{"formula": "Cu2AlBSe4", "sg": "I-4", "case": "at 600 K", "xc": "r2SCAN", "frequency below which heat is carried (50%) [cm-1]": 37, "frequency below which heat is carried (90%) [cm-1]": 74}
{"formula": "Lu2GeO5", "sg": "Pnma", "case": "at 600 K", "xc": "r2SCAN", "frequency below which heat is carried (50%) [cm-1]": 49, "frequency below which heat is carried (90%) [cm-1]": 149}
{"formula": "alpha-pentalithium gallate", "case": "300 K", "xc": "r2SCAN", "frequency below which heat is carried (50%) [cm-1]": 73, "frequency below which heat is carried (90%) [cm-1]": 124}
{"formula": "tetragonal Al3Ru2", "sg": "I4/mmm, No. 139", "case": "600 K", "xc": "r2SCAN", "frequency below which heat is carried (50%) [cm-1]": 98, "frequency below which heat is carried (90%) [cm-1]": 205}
{"formula": "Sc2OSe2", "sg": "C2/m", "case": "at 300 K", "xc": "r2SCAN", "frequency below which heat is carried (50%) [cm-1]": 60, "frequency below which heat is carried (90%) [cm-1]": 167}
{"formula": "orthorhombic Zr2LaF11", "sg": "Ibam, No. 72", "case": "300 K", "xc": "r2SCAN", "frequency below which heat is carried (50%) [cm-1]": 75, "frequency below which heat is carried (90%) [cm-1]": 285}
{"formula": "sulphohalite (Na6S2O8ClF)", "case": "300 K", "xc": "r2SCAN", "frequency below which heat is carried (50%) [cm-1]": 75, "frequency below which heat is carried (90%) [cm-1]": 166}
{"formula": "hexagonal TiFe2Ba3O9", "sg": "P6_3mc, No. 186", "case": "300 K", "xc": "r2SCAN+U", "frequency below which heat is carried (50%) [cm-1]": 59, "frequency below which heat is carried (90%) [cm-1]": 229}
{"formula": "Ca3AlP3", "sg": "Pnma", "case": "at 300 K", "xc": "r2SCAN", "frequency below which heat is carried (50%) [cm-1]": 73, "frequency below which heat is carried (90%) [cm-1]": 192}
{"formula": "CuPdTeO6", "sg": "C2/c", "case": "at 300 K", "xc": "r2SCAN", "frequency below which heat is carried (50%) [cm-1]": 74, "frequency below which heat is carried (90%) [cm-1]": 188}
{"formula": "rhombohedral ThHTeI", "sg": "R3m, No. 160", "case": "600 K", "xc": "r2SCAN+rVV10", "frequency below which heat is carried (50%) [cm-1]": 35, "frequency below which heat is carried (90%) [cm-1]": 83}
{"formula": "rhombohedral Ca3Si9B36C", "sg": "R3m, No. 160", "case": "600 K", "xc": "r2SCAN", "frequency below which heat is carried (50%) [cm-1]": 106, "frequency below which heat is carried (90%) [cm-1]": 264}
{"formula": "monoclinic TiGeTe6", "sg": "C2/m, No. 12", "case": "600 K", "xc": "r2SCAN+rVV10", "frequency below which heat is carried (50%) [cm-1]": 32, "frequency below which heat is carried (90%) [cm-1]": 87}
{"formula": "rhombohedral InAsO3", "sg": "R3m, No. 160", "case": "300 K", "xc": "r2SCAN", "frequency below which heat is carried (50%) [cm-1]": 42, "frequency below which heat is carried (90%) [cm-1]": 103}
{"formula": "2H-NbLiS2", "sg": "P6_3/mmc, No. 194", "case": "600 K", "xc": "r2SCAN", "frequency below which heat is carried (50%) [cm-1]": 132, "frequency below which heat is carried (90%) [cm-1]": 175}
{"formula": "orthorhombic Mg2BaO3", "sg": "Immm, No. 71", "case": "300 K", "xc": "r2SCAN", "frequency below which heat is carried (50%) [cm-1]": 84, "frequency below which heat is carried (90%) [cm-1]": 394}